When Ti5Pt3 [P-4m2] is calculated with PBEsol, the density of states within about 0.2 eV of the Fermi level is 0.764 states/eV per atom, the shear modulus (Hill average) is 86.37 GPa, the Young's modulus (Hill average) is 225.6 GPa, the elastic constant C11 is 329.1 GPa, the elastic constant C12 is 122.0 GPa and the elastic constant C13 is 116.3 GPa.
When LaNi2As2 [I4/mmm] (+1.5% biaxial strain in the (001) plane) is calculated with SCAN, the density of states within about 0.2 eV of the Fermi level is 0.434 states/eV per atom.
We ran LDA on PdAg3 [I4/mmm] and found that its density of states within about 0.2 eV of the Fermi level is 0.279 states/eV per atom and its energy relative to the Pm-3m structure is 0.47 meV/atom.
We ran HSE06 on Y4Te3 [R-3m] and found that its density of states within about 0.2 eV of the Fermi level is 0.488 states/eV per atom.